orthorhombic TiCaO3 (space group Pnma, orthorhombic); DFT (r2SCAN); elongation of the equilibrium shape: 1; flatness of the equilibrium shape: 1; share of the equilibrium shape on its main form of face: 46 %; mean surface energy of the equilibrium shape: 1.18 J/m²; formation energy of a 5 nm particle: -3.342 eV per atom; sphericity of the equilibrium shape: 0.94
TcVZr (space group Imma, orthorhombic); DFT (r2SCAN); elongation of the equilibrium shape: 1; flatness of the equilibrium shape: 1.017; mean surface energy of the equilibrium shape: 2.72 J/m²; formation energy of a 5 nm particle: -0.007 eV per atom; sphericity of the equilibrium shape: 0.97
Al3Zr2C4 (space group P63/mmc, hexagonal); DFT (r2SCAN); elongation of the equilibrium shape: 1; flatness of the equilibrium shape: 1.16; mean surface energy of the equilibrium shape: 2.067 J/m²; formation energy of a 5 nm particle: -0.398 eV per atom
Pt5Mn (space group Cmmm, orthorhombic); DFT (r2SCAN); elongation of the equilibrium shape: 1.01; flatness of the equilibrium shape: 1.07; mean surface energy of the equilibrium shape: 1.82 J/m²; formation energy of a 5 nm particle: -0.134 eV per atom; sphericity of the equilibrium shape: 0.92
MAX-phase GaZr2C; DFT (r2SCAN); elongation of the equilibrium shape: 1.19; flatness of the equilibrium shape: 1; share of the equilibrium shape on its main form of face: 41 %; mean surface energy of the equilibrium shape: 1.89 J/m²; formation energy of a 5 nm particle: -0.576 eV per atom; sphericity of the equilibrium shape: 0.94
Ga2SbP (space group I-42d); r2SCAN+rVV10; elongation of the equilibrium shape: 1.04; flatness of the equilibrium shape: 1; share of the equilibrium shape on its main form of face: 54 %; mean surface energy of the equilibrium shape: 0.84 J/m²; formation energy of a 5 nm particle: -0.166 eV per atom; sphericity of the equilibrium shape: 0.94
YSi3 (space group I4/mmm, tetragonal); DFT (r2SCAN); elongation of the equilibrium shape: 1.13; flatness of the equilibrium shape: 1; share of the equilibrium shape on its main form of face: 30 %; mean surface energy of the equilibrium shape: 0.89 J/m²; formation energy of a 5 nm particle: -0.197 eV per atom; sphericity of the equilibrium shape: 0.94
YAgGe (space group P-62m); DFT (r2SCAN); elongation of the equilibrium shape: 1; flatness of the equilibrium shape: 1.06; mean surface energy of the equilibrium shape: 1.266 J/m²; formation energy of a 5 nm particle: -0.514 eV per atom; sphericity of the equilibrium shape: 0.95
Sc5Se7 (space group C2/m, monoclinic); DFT (r2SCAN); elongation of the equilibrium shape: 1.01; flatness of the equilibrium shape: 1.32; share of the equilibrium shape on its main form of face: 51 %; mean surface energy of the equilibrium shape: 0.489 J/m²; formation energy of a 5 nm particle: -1.804 eV per atom; sphericity of the equilibrium shape: 0.85
PtNiCeGe2 (space group P21/m, monoclinic); DFT (r2SCAN); elongation of the equilibrium shape: 1.02; flatness of the equilibrium shape: 1; mean surface energy of the equilibrium shape: 1.164 J/m²; formation energy of a 5 nm particle: -0.674 eV per atom; sphericity of the equilibrium shape: 0.94
1:2 ordered perovskite Nb2CaBa3O9; DFT (r2SCAN); elongation of the equilibrium shape: 1; flatness of the equilibrium shape: 1.28; share of the equilibrium shape on its main form of face: 58 %; mean surface energy of the equilibrium shape: 0.934 J/m²; formation energy of a 5 nm particle: -3.136 eV per atom; sphericity of the equilibrium shape: 0.93
Sn3Hf5 (space group P63/mcm, hexagonal); DFT (r2SCAN); elongation of the equilibrium shape: 1; flatness of the equilibrium shape: 1.04; share of the equilibrium shape on its main form of face: 34.5 %; mean surface energy of the equilibrium shape: 1.62 J/m²; formation energy of a 5 nm particle: -0.160 eV per atom; sphericity of the equilibrium shape: 0.97